Simulation summary

Within DFT-r2SCAN, Mo2 Nb1 Si6 (I4/mmm) (treated as non-magnetic) is found to have a modulus of rigidity (G) of 174 GPa and a tensile modulus of 406 GPa.
Within DFT-r2SCAN, Li3CaF5 (Cmcm) is found to have a modulus of rigidity (G) of 41 GPa and a tensile modulus of 103 GPa.
Within DFT-PBE, TaNiB (Pnma) is found to have a modulus of rigidity (G) of 171.3 GPa and a tensile modulus of 425 GPa.
Cu1 Pt2 Zn1 (I4/mmm) was studied in r2SCAN+rVV10, where its modulus of rigidity (G) equals 67 GPa and its tensile modulus equals 182 GPa.
Within DFT-r2SCAN, Nb3 Ta1 (Pm-3n) is found to have a modulus of rigidity (G) of 32 GPa and a tensile modulus of 90 GPa.
B4 Ir4 La1 (P42/n) (treated as non-magnetic) was studied in DFT-PBE, where its modulus of rigidity (G) equals 86 GPa and its tensile modulus equals 229 GPa.
Na3Co3Ge2O10 (C2/m) was studied in DFT-r2SCAN, where its modulus of rigidity (G) equals 72 GPa and its tensile modulus equals 179 GPa.
Within DFT-r2SCAN, Sc2CdAl (Fm-3m) is found to have a modulus of rigidity (G) of 43 GPa and a tensile modulus of 109 GPa.